Simulation summary

r²SCAN run on Ta5Si3N (P6_3/mcm, hexagonal) finished: formation energy from the elements = -0.74 eV/atom
r²SCAN run on Zr4C2O (C2/m, monoclinic) finished: formation energy from the elements = -1.43 eV/atom